Computed values

| formula | system | theory | remark | isotropic C-13 hyperfine coupling of the atom with the most spin (charge state +2) [MHz] |
|---|---|---|---|---|
| a regular C-C bond with added N near the interface of SiO2 on the polar faces of 4H-SiC (model 4) | 1.1 Å into the 4H-SiC from interface 1, the Si face, (0001), of 4H-SiC against SiO2 | HSE06 hybrid DFT | one site in one model; the defect moves or rebonds away from this site; this method missed its lab check | 114.1 |